First-principles data

metathesis reaction IrF₆ + GeH₄ → IrHF₅ + GeH₃F in the gas phase by PBE0-D3(BJ)//ωB97X-D3(BJ) (remark: not checked against measurements; strong spin-orbit coupling is left out) -> reaction enthalpy at 298 K -61.4 kJ/mol
gas-phase ligand exchange Mo(N(CH3)2)4 + AlCl3 → Mo(N(CH3)2)3Cl + Al(N(CH3)2)Cl2 by r2SCAN-D4//ωB97X-D3(BJ) (remark: not checked against measurements) -> reaction enthalpy at 298 K -13.9 kJ/mol
RuCl₄ + N₂O → RuOCl₄ + N₂ (O transfer, gas phase) by CCSD(T)//ωB97X-D3(BJ) (remark: the same calculation in ωB97M-V missed its lab check on transition metals' reaction enthalpies; a ground state's spin is unsure) -> reaction enthalpy at 298 K -183.9 kJ/mol
gas-phase conversion of BBr₃ to BBr₂OCH(CH₃)₂ via protonolysis by CH₃CH(CH₃)OH with release of HBr by CCSD(T)//ωB97X-D3(BJ) -> reaction enthalpy at 298 K -83.5 kJ/mol
metathesis reaction TiH₃I + AlH₃ → TiH₄ + AlH₂I in the gas phase by PBE0-D3(BJ)//ωB97X-D3(BJ) (remark: not checked against measurements) -> reaction enthalpy at 298 K 46.1 kJ/mol
protonolysis reaction RuCl₄ + CH₃CH(CH₃)OH → Ru(CH₃CH(CH₃)O)Cl₃ + HCl in the gas phase by PBE0-D3(BJ)//ωB97X-D3(BJ) (remark: the same calculation in ωB97M-V missed its lab check on transition metals' reaction enthalpies; a ground state's spin is unsure) -> reaction enthalpy at 298 K 13.2 kJ/mol
Nb(CH₃O)₄(HCHO) + CH₄ abstraction channel of the gas-phase Nb(CH₃O)₅ + CH₃ reaction by ωB97M-V//ωB97X-D3(BJ) (remark: this method missed its lab check on transition metals' reaction enthalpies) -> reaction enthalpy at 298 K -52.1 kJ/mol, Gibbs energy of reaction at 100 °C and 1 bar -52.2 kJ/mol, Gibbs energy of reaction at 200 °C and 1 bar -52.1 kJ/mol, Gibbs energy of reaction at 300 °C and 1 bar -52.0 kJ/mol, Gibbs energy of reaction at 400 °C and 1 bar -51.9 kJ/mol
the gas-phase protolysis GeCl3I + HI → GeCl2I2 + HCl by PW6B95-D3(BJ)//ωB97X-D3(BJ) -> reaction enthalpy at 298 K -11.3 kJ/mol
reaction Cu(acac) + HCl → CuH(acac)Cl in the gas phase, acac: acetylacetonate by PW6B95-D3(BJ)//ωB97X-D3(BJ) (remark: the same calculation in ωB97M-V missed its lab check on transition metals' reaction enthalpies; a species has a lower, rearranged form; a species is a high-lying triplet, not what would really form) -> reaction enthalpy at 298 K 117.5 kJ/mol
gas-phase conversion of GeH(OH)₃ to Ge(OH)₄ via protonolysis by H₂O with release of H₂ by PBE0-D3(BJ)//ωB97X-D3(BJ) -> reaction enthalpy at 298 K -31.4 kJ/mol
gas-phase conversion of SiCl(NH₂)₃ to Si(NH₂)₄ via protonolysis by NH₃ with release of HCl by ωB97M-V//ωB97X-D3(BJ) -> reaction enthalpy at 298 K 41.0 kJ/mol, Gibbs energy of reaction at 100 °C and 1 bar 50.1 kJ/mol, Gibbs energy of reaction at 200 °C and 1 bar 52.3 kJ/mol, Gibbs energy of reaction at 300 °C and 1 bar 54.3 kJ/mol, Gibbs energy of reaction at 400 °C and 1 bar 56.2 kJ/mol
the gas-phase abstraction Rh(MeCp)(chd) + Br → Rh(cyclo[C(CH2)CHCHCHCH])(chd) + HBr, chd: 1,3-cyclohexadiene by ωB97M-V//ωB97X-D3(BJ) (remark: this method missed its lab check on transition metals' reaction enthalpies) -> reaction enthalpy at 298 K 25.8 kJ/mol, Gibbs energy of reaction at 100 °C and 1 bar 16.2 kJ/mol, Gibbs energy of reaction at 200 °C and 1 bar 13.4 kJ/mol, Gibbs energy of reaction at 300 °C and 1 bar 10.4 kJ/mol, Gibbs energy of reaction at 400 °C and 1 bar 7.4 kJ/mol